Computed values

clean Cu(111) surface, Sn atom (in Br2Sn; bonded to 2 Br, and to 3 Cu of the surface) of reacted SnBr4 (split into Br2Sn (on Cu) and 2 × Br (on Cu)), θ = 1.14 nm⁻² by r2SCAN on r2SCAN+rVV10 geometries (remark: other products may be lower) → net Bader charge of the tin atom in the ground state 0.76 e, Bader charge of Sn with the core hole (hole charge included) 0.56 e, ΔN$_{Bader}$ of the adsorbate (core-hole state minus ground state, overestimates charge transfer) 1.12
Sn adatom on a free-standing 1H-MoSe$_{2}$ monolayer containing a single top-layer Se vacancy, as-landed position, atom supplied from below by r2SCAN+rVV10 → q$_{Bader}$(Sn) 0.91 e, Hirshfeld spin population of Sn, N↑ − N↓ 0.01 μ_B, net spin moment 2 μ_B, shortest tin–selenium distance 2.68 Å, shortest tin–molybdenum distance 3.27 Å
gallium monoarsenide (GaAs) (F$\bar{4}$3m), Sn substituting for Ga at the (110) antiphase boundary, after in-plane rigid-body translation from the ideal configuration, in the +1 charge state by r2SCAN (VASP) → Bader charge of Sn at the site nearest the fault plane 0.6 e, distance from Sn on the site closest to the fault plane to its nearest As neighbor 2.600 Å, Sn off-site displacement (site nearest the fault plane) 0.03 Å, Q$_{Bader}$(Sn), far from the fault 0.8 e, smallest tin–arsenic separation well away from the fault 2.598 Å, off-site shift Δr(Sn) at a site remote from the fault 0.01 Å
cobalt metal (Co) (P6$_{3}$/mmc), decohesion at a (0001) layer of tin atoms substituting for cobalt, Sn coverage 4.78 atoms nm⁻² or 1 per 4 primitive 1×1 cells of the plane, no net cell charge, cut through a 1.98 Å interlayer gap, Sn embedded in the bulk before separation by DFT (PBEsol) → Sn Bader charge 0.49 e, closest Sn-Co contact 2.457 Å, Sn magnetic moment 0.10 μ_B, length increase ΔL perpendicular to the sheet 0.24 Å
tetragonal rutile tin(IV) oxide, vacancy-vacancy pair (V$_{\mathrm{Sn}}$–V$_{\mathrm{O}}$), charge -2, atom: Sn with 5 O at 1.93 to 2.10 Å, 2.3 Å from the defect by r2SCAN meta-GGA → net Bader charge on Sn in the ground state 2.45 e, Sn Bader charge variation ΔQ with respect to the perfect lattice -0.13 e
Sn interstitial in a-Cu$_{50}$Ta$_{50}$, initially placed in the largest voids and relaxed, averaged over sites by r2SCAN meta-GGA (remark: a learned potential made the glass) → Sn Bader charge in the transition state for the lowest-barrier migration hop -0.14 e, Bader volume of Sn at the transition state of the easiest hop 19.2 Å^3, magnetic moment on Sn at the transition state for the lowest-energy-barrier hop 0.0 μ_B, minimum Sn–neighbour separation at the saddle point of the most facile hop 2.47 Å
Ir (Fm-3m), Sn on Ir's site at the coherent twin boundary on (111) by r2SCAN meta-GGA → Bader charge of Sn at the site nearest the fault plane 1.18 e, shortest interatomic distance from Sn at the site adjacent to the fault plane (closest site) 2.762 Å, Q$_{Bader}$(Sn), far from the fault 1.20 e, nearest-neighbor distance of Sn far from the fault 2.753 Å, relaxation volume Ω$_{rel}$ in the bulk-like region distant from the fault 4.8 Å^3
pristine am-InGaZnO$_{4}$ surface, Sn atom (bonded to 4 N, and to 2 O of the surface) of intact adsorbed Sn(NMe2)4, θ = 0.86 nm⁻² by r2SCAN on r2SCAN+rVV10 geometries (remark: one small patch, and a learned potential made the glass) → net Bader charge of the tin atom in the ground state 2.22 e, Bader charge of Sn with the core hole (hole charge included) 2.38 e, ΔN$_{Bader}$ of the adsorbate (core-hole state minus ground state, overestimates charge transfer) 0.31
Sn adatom on free-standing 1H-WSe$_{2}$ monolayer with a WSe_3 vacancy cut from the upper face, one W removed with three of its Se neighbours, as adsorbed, incident from above by r2SCAN+rVV10 → q$_{Bader}$(Sn) 0.47 e, Hirshfeld spin population of Sn, N↑ − N↓ 0.21 μ_B, net spin moment 2 μ_B, shortest tin–tungsten distance 2.91 Å
Sn interstitial in a-Ta$_{75}$Si$_{25}$, initially placed in the largest voids and relaxed, averaged over sites by r2SCAN meta-GGA (remark: a learned potential made the glass) → q$_{Bader}$(Sn) at the energy minimum -0.55 e, Bader atomic volume of Sn in the relaxed resting position 20.7 Å^3, magnetic moment of Sn at rest 0.0 μ_B, shortest Sn–X distance (X = any atom), relaxed geometry 2.65 Å
nickel monosilicide (NiSi) (Pnma), Sn diffusing by the vacancy mechanism, substitutional on the Si site, paired with a Si vacancy, b < a < c setting by r2SCAN meta-GGA → Bader charge on Sn at the saddle point 0.60 e, magnetic moment of Sn at the transition state 0.0 μ_B, relaxation volume at the saddle point 8.6 Å^3, minimum Sn-Ni distance at the transition state 2.41 Å, minimum Sn-Si distance at the transition state 2.71 Å
elemental ruthenium (Ru) (P6$_{3}$/mmc), Sn replacing Ru at the coherent twin interface with (10$\bar{1}$2) twin plane by r2SCAN meta-GGA → Sn Bader charge, tighter site in the fault plane 0.62 e, distance from Sn to its nearest atom, on the tighter site in the fault plane 2.604 Å, Q$_{Bader}$(Sn), far from the fault 0.63 e, nearest-neighbor distance of Sn far from the fault 2.716 Å, relaxation volume Ω$_{rel}$ in the bulk-like region distant from the fault 5.8 Å^3